{"formula": "Zr3AlC2 MAX phase", "sg": "P63/mmc, #194", "xc": "r²SCAN+rVV10", "B0 [GPa]": 152}
{"formula": "HoCo2Ga3", "sg": "Cmcm, #63", "xc": "DFT-r2SCAN", "B0 [GPa]": 114}
{"formula": "SnVO4", "sg": "I41md, #109", "xc": "r²SCAN+U", "B0 [GPa]": 218}
{"formula": "Cu3NbO4", "sg": "Pnma, #62", "xc": "DFT-r2SCAN", "B0 [GPa]": 48}
{"formula": "CuMg2AlSe4", "sg": "I-42m, #121", "xc": "DFT-r2SCAN", "B0 [GPa]": 58}
{"formula": "La3Zn2Ga9", "sg": "Immm, #71", "xc": "DFT-r2SCAN", "B0 [GPa]": 73}
{"formula": "AgMg2InTe4", "sg": "I-42m", "xc": "DFT-PBEsol", "B0 [GPa]": 40}
{"formula": "Co2MnGa", "sg": "P4/mmm", "xc": "DFT-r2SCAN", "B0 [GPa]": 186}
{"formula": "CrTiTaO6", "sg": "P42nm, #102", "xc": "DFT-r2SCAN", "B0 [GPa]": 234}
{"formula": "AgHg3Cl8", "sg": "P-1, #2", "xc": "r²SCAN+rVV10", "B0 [GPa]": 19}
{"formula": "LaPt2Ge2", "sg": "P21/c, #14", "xc": "DFT-r2SCAN", "B0 [GPa]": 136}
{"formula": "Sc3Si5", "sg": "P-62m, #189", "xc": "DFT-r2SCAN", "B0 [GPa]": 102}